Computed values

Crystal & Space group & Case & Method & Remark & log10 of the vacancy-to-host-atom ratio at which half of the helium is trapped at 100 °C & log10 of the vacancy-to-host-atom ratio at which half of the helium is trapped at 400 °C & log10 of the vacancy-to-host-atom ratio at which half of the helium is trapped at 800 °C \\
\hline
WSi2 & I4/mmm & He trapped at a vacancy of Si & PBEsol on rescaled r²SCAN geometries & not checked against measurements & -48.7 & -27.2 & -17.3 \\